cuprite-type silver oxide (111), 13.6 Å thick; r2SCAN (remark: doubtful: it includes the strain energy of another functional's geometry); surface energy 0.64 J/m2
beta-Cu2HgI4 in I-42m, (101) surface, 10.8 Å film; LDA; surface energy 0.28 J/m2
InBP2 in R3m, (11-20) surface, 5.4 Å film; PBEsol; surface energy 0.21 J/m2
wurtzite CdS in P63mc, (10-10) surface, 3.6 Å film; revPBE+D3(BJ) (remark: doubtful: it includes the strain energy of another functional's geometry); surface energy 0.53 J/m2
HgZnSeTe in R3m, (11-20) surface, 6.5 Å film; LDA (remark: doubtful: it includes the strain energy of another functional's geometry); surface energy 0.37 J/m2
wurtzite zinc oxide (10-10) in P63mc, 5.7 Å thick; rigid-ion Morse (force field); surface energy 1.21 J/m2
rutile magnesium fluoride (001), 4.5 Å thick; PW91 (remark: doubtful: it includes the strain energy of another functional's geometry); surface energy 1.03 J/m2
Ge1 O4 Si1 (001) in P-421m, 5.6 Å thick; CHGNet 0.3.0+D3(BJ) (machine-learned potential); surface energy 0.83 J/m2
C1 Ge3 Si2 (100) in Imm2, 7.3 Å thick; LDA; surface energy 1.29 J/m2
Al2 Ga2 N3 P1 (110) in Fmm2, 7.2 Å thick; SevenNet-l3i5 (machine-learned potential); surface energy 1.38 J/m2
Cd1 Se1 Te1 Zn1 (11-20) in R3m, 10.9 Å thick; revPBE+D3 (remark: doubtful: it includes the strain energy of another functional's geometry); surface energy 0.49 J/m2
titanium dioxide (11-20) in P6222, 9.5 Å thick; PBEsol; surface energy 0.65 J/m2 [experiment: TiO2 (rutile, P42/mnm): mean surface energy = 2.2 J/m² (anhydrous surface)]
alpha-alane (aluminum hydride), (11-20) surface plane, 11.0 Å thick; r2SCAN (remark: doubtful: it includes the strain energy of another functional's geometry); surface energy 0.71 J/m2
In2Ga3As5 (indium gallium arsenide) in R3m, (11-20) surface plane, 6.2 Å thick; PET-OMAD-S (machine-learned potential); surface energy 0.58 J/m2
BaPtSi3 (barium platinum silicide) in I4mm, (100) surface plane, 8.8 Å thick; r2SCAN (remark: doubtful: it includes the strain energy of another functional's geometry); surface energy 0.84 J/m2
In-Ag-Sn compound In2AgSn in P4/mmm, (110) surface plane, 7.0 Å thick; PET-OMat-S (machine-learned potential); surface energy 0.37 J/m2
As2 In3 Sb1 (11-20) in P3m1, 8.8 Å thick; PET-OMAD-S (machine-learned potential); surface energy 0.45 J/m2
manganese (001) in P4132, 4.4 Å thick; LDA (remark: doubtful); surface energy 3.90 J/m2
Co-Ag-Cu compound CoAg2Cu in P4mm, (110) surface plane, 7.7 Å thick; LDA (remark: doubtful: it includes the strain energy of another functional's geometry); surface energy 1.56 J/m2
Pt-Au compound Pt3Au in Pm-3m, (111) surface plane, 9.3 Å thick; PBEsol (remark: doubtful: it includes the strain energy of another functional's geometry); surface energy 1.68 J/m2
In3PSb2 in Imm2, (010) surface, 20.1 Å film; PBE (remark: doubtful: it includes the strain energy of another functional's geometry); surface energy 0.35 J/m2
Co2ZrSi2 in I4/mmm, (100) surface, 5.6 Å film; PBEsol; surface energy 2.86 J/m2
Ge1 Mo1 Si3 W1 (010) in Amm2, 6.8 Å thick; PBEsol; surface energy 2.33 J/m2
epsilon-Ti2N in P42/mnm, (001) surface, 7.5 Å film; PBE (remark: doubtful: it includes the strain energy of another functional's geometry); surface energy 2.71 J/m2
RuCS in Pmn21, (100) surface, 5.7 Å film; PBE; surface energy 0.82 J/m2
Ta2O5 in Pmmn, (010) surface, 13.0 Å film; vdW-DF (remark: doubtful: it includes the strain energy of another functional's geometry); surface energy 0.62 J/m2
Ge2 Hf1 Si2 Ti1 (100) in C2, 8.7 Å thick; PBE (remark: doubtful: it includes the strain energy of another functional's geometry); surface energy 1.52 J/m2
CdO in F-43m, (110) surface, 7.2 Å film; PBEsol; surface energy 0.81 J/m2 [experiment: CdO (Fm-3m): mean surface energy = 0.5 J/m² (rough surface enthalpy from heat of dissolution of powder, heat of solution calorimetry)]
TiNbC2 in R-3m, (10-10) surface, 4.5 Å film; PET-OMAD-S (machine-learned potential); surface energy 4.11 J/m2
InI in Cmcm, (010) surface, 18.6 Å film; SCAN (remark: doubtful: it includes the strain energy of another functional's geometry); surface energy 0.10 J/m2
Co3Pt in Pm-3m, (111) surface, 6.2 Å film; SevenNet-0 (machine-learned potential); surface energy 1.71 J/m2
rhombohedral Al4C3 in R-3m, (11-20) surface, 5.0 Å film; PBE; surface energy 1.93 J/m2